Computed values

crystal	symmetry	method	net moment [μB/atom]
K2SrZn2O4	C2/m, monoclinic	r2SCAN meta-GGA	0.0